a phenacite-type germanium(IV) nitride(0001) slab (4.7 Å thin film) was studied in PBE+D3(BJ), where its computed direct band gap equals 0.409 eV.

Within optB88-vdW, ScSbSTe2 (R3m) is found to have a computed direct band gap of 0.374 eV.

As measured, bulk PbCO3 (Pnma) has a band gap of 4.4 eV. The (001) surface plane of cerussite (lead carbonate) (Pnma) (17.1 Å thin film) was studied in HSE06@PBE, where its computed direct band gap equals 4.960 eV.

When GaP0.5As0.5 (alloy, F-43m) is measured, the smallest direct gap is 2.04 eV (polycrystal, 1e+17 carriers per cm³, 300 K, electroreflectance). Within HSE06@PBE, a CuPt-ordered Ga2PAs(11-20) slab (11.8 Å thin film) is found to have a computed direct band gap of 2.127 eV.

a PdNa2As2(100) slab (Cmcm) (12.0 Å thin film) was studied in HSE06@PBE, where its computed direct band gap equals 1.085 eV.

Within DFT (PBEsol), a SiGe(001) slab (Pmma) (5.6 Å film with H-terminated surfaces) is found to have a computed direct band gap of 1.831 eV.

When InP (F-43m) is measured, the band gap is 1.3 eV (p-type). The (110) surface of zinc-blende InP (F-43m) (8.3 Å film) was studied in HSE06@PBE, where its computed direct band gap equals 1.935 eV.

a SnGe2Te3(010) slab (Cm) (6.5 Å thin film) was studied in r2SCAN meta-GGA, where its computed direct band gap equals 0.733 eV.